r2SCAN run on Nb at the Σ13 (431)[-111] symmetric tilt grain boundary in bcc Mo, substituting on the most open Mo site, one solute atom per 1.01 nm² (remark: this method missed its lab check) finished: segregation energy relative to a substitutional site in bulk Mo (negative = favorable segregation) = -0.30 eV
r2SCAN run on interfacial Al at coincident Mo(001)/TiN(001), substitution at the most compressed Mo site, coverage one solute per 0.79 nm², 8 and 9 surface cells matched, relative rotation 45°, TiN strained -0.7% and -0.7% (remark: not checked against measurements; an idealized interface, with no sites tried inside the TiN) finished: segregation energy relative to a substitutional site in bulk Mo (negative = favorable segregation) = 0.14 eV